DFT results

formula, space group, case, theory, remark, heat of formation [eV per atom], experimental value
CuSnO2, P4mm, -, SevenNet-0 (machine-learned potential), doubtful: it includes the strain energy of another functional's geometry, -0.90, -
zinc metasilicate (ZnSiO3), C2/m, -, DFT (PBEsol), -, -2.18, ZnSiO3 (phase not stated): formation enthalpy -1232 kJ/mol (298 K)
alpha-LiFeO2-type lithium indate, -, -, DFT (PBEsol), -, -1.81, -
GeCO4, Cc, -, DFT (PBE), -, -1.18, -
TaHfCo3Ga, P-6m2, -, AM05, -, -0.41, -
TiMoN2, P-3m1, -, DFT (PBEsol), -, -1.20, -
GaAlAsSb, R3m, -, r2SCAN meta-GGA, doubtful: it includes the strain energy of another functional's geometry, -0.37, -
rhombohedral molybdenum(IV) sulfide, -, "2D sheet, 1 ML", PET-OMAD-S+D3(BJ) (machine-learned potential), -, -0.94, -
Zr3TiSe8, Pmm2, "sheet, 1 layer", PET-OMAD-S+D3(BJ) (machine-learned potential), -, -0.97, -
In2Ga4PSb3As2, Pm, -, DFT-LDA, -, -0.17, -
Zr2HfGeO8, I-4, -, MACE-MPA-0 (machine-learned potential), -, -3.15, -
Al3In3Ga2P2As6, Pm, -, DFT (PBEsol), -, -0.32, -
ordered Ta0.5Nb1.5Mo, P-3m1, -, DFT (PBEsol), -, -0.08, -
Cs2AgBiI4Br2, I4/mmm, -, PBE+D3(BJ), -, -1.31, -
GeBiSbSe4, R3m, "sheet, 1 layer", DFT-LDA, -, -0.26, -
SbGaSe2Te, Pm, -, r²SCAN+rVV10, doubtful: it includes the strain energy of another functional's geometry, -0.27, -
In2AlP3, P-3m1, -, r2SCAN meta-GGA, doubtful: it includes the strain energy of another functional's geometry, -0.16, -
ordered InSe0.5S0.5, C2/m, "2D sheet, 1 ML", DFT-LDA, doubtful: it includes the strain energy of another functional's geometry, -0.40, -
magnesium silicon nitride (MgSiN2), R-3m, -, DFT (PBEsol), -, -1.11, -
Cd2ZnSeTe2, P3m1, -, DFT (PBEsol), -, -0.43, -
HfMoZrTi2N5, Cm, -, r2SCAN meta-GGA, -, -1.59, -
ordered In0.75Ga0.25S, -, 2D sheet, PET-MAD-S 1.6 (machine-learned potential), -, -0.71, -
cesium hexaiodotellurate (Cs2TeI6), Fm-3m, -, DFT (PBE), -, -0.98, -
AgAl, P-6m2, -, WC, doubtful: it includes the strain energy of another functional's geometry, -0.08, -
lithium thioantimonate(III) (Li3SbS3), R-3, -, WC, doubtful: it includes the strain energy of another functional's geometry, -0.95, -
Ag3AuAs4O12, C2, -, r²SCAN+D3(BJ)-ATM, doubtful: it includes the strain energy of another functional's geometry, -0.86, -
ZrTiPt2Te8, P2/m, -, r²SCAN+D3(BJ), -, -0.68, -
ordered Ba0.75Sr0.25Si2, R32, -, r²SCAN+rVV10, -, -0.46, -
PbSbO2Br, I4mm, -, DFT (PBE), -, -1.18, -
Sc3AlGa2N6, C2/m, -, SCAN, doubtful: it includes the strain energy of another functional's geometry, -1.35, -
PdAg3, P-6m2, -, r2SCAN meta-GGA, -, -0.03, -
Ga2S2Se, Imm2, -, DFT-LDA, doubtful: it includes the strain energy of another functional's geometry, -0.68, -